Simulation summary

Compound, Space group, Case, Method, Remark, Result
Ca2HfZrN4, "I-4m2, #119", -, DFT (r2SCAN), without LO-TO splitting, ω_max(Γ) 554 cm^-1
Zn3In8Sn3N14, "P2_1, #4", -, r2SCAN+rVV10, -, formation energy -0.14 eV/atom
NaBiSe2, "P4_12_12, #92", -, hybrid DFT (HSE06), -, calculated minimum direct energy gap 1.26 eV
HfSeS2, "P2_1/m, #11", -, HSE06+D3, -, atomic volume 20.8 Å3/atom
La3Ga5HfO14, P321, temperature: 300, "Boltzmann equation in PET-MAD, on a structure that the potential relaxed and DFT didn't", -, "direction-averaged lattice thermal conductivity at room temperature from the phonon BTE with a machine-learning interatomic potential 1.38 W/m-K; phonon thermal conductivity in the direction of highest conductivity at room temperature from Boltzmann transport calculations with an ML potential 1.65 W/m-K; phonon thermal conductivity κ_ph in the direction where it is lowest, from the Boltzmann equation with an ML potential at room temperature 1.24 W/m-K; κ_L anisotropy (max/min) at room temperature from the phonon BTE with an ML potential 1.33; MLIP-BTE average κ_lat at room temperature with no isotope scattering 1.39 W/m-K; average phonon linewidth as a percentage of frequency at room temperature from a BTE calculation with a machine learning potential (MLP) 3.92 %"
MgTaRu2, "Fm-3m, #225", -, r2SCAN+rVV10, -, atomic volume 14.9 Å3/atom
(10-1)-oriented FeSi3 surface, "P2_1/m, #11", no spin, DFT (r2SCAN), -, work function φ 4.62 eV
Cu2HgTiTe4, P-42m, -, DFT (r2SCAN), -, calculated VBM–CBM gap 1.04 eV
ordered InAs0.25P0.75, "P-43m, #215", -, r2SCAN+rVV10, -, elastic shear modulus 32 GPa; elastic modulus (E) 84 GPa
Ca2AgBiTe4, "P2/m, #10", -, r2SCAN+rVV10, -, density ρ 6.09 g/cm³; cohesive energy per atom 3.48 eV/atom
LiBa3Nb2O5(BO3)2F, "Imm2, #44", -, DFT (r2SCAN), without LO-TO splitting, ω_max(Γ) 1364 cm^-1
Na2CaPd2, Pnma, -, DFT (r2SCAN), -, formation energy -0.24 eV/atom
Ba2MoO5, "P4mm, #99", -, DFT (r2SCAN), -, formation energy -2.73 eV/atom
tetrafluorophosphorane, "Pnma, #62", -, the Bethe-Salpeter equation for an X-ray absorption spectrum (on r2SCAN's bands), -, Bethe–Salpeter P 1s photoabsorption cross section at the lowest-energy peak 0.58 Mb
(010)-oriented Ba2LaGaTeSe4 surface, "Ima2, #46", -, DFT (r2SCAN), -, IP 4.57 eV
KInGaAlS4, "C2/c, #15", "gap: HSE06, wavelength: 193, period: 100, width: 30, height: 150", "r2SCAN with the gap of HSE06, with independent particles", -, "film n at 193 nm 2.31; k (film, λ = 193 nm) 1.47"